Simulation summary

compound  space group  method  formation enthalpy [eV per atom]
CrNi₅Rh₂  I4/mmm  DFT (r2SCAN)  0.05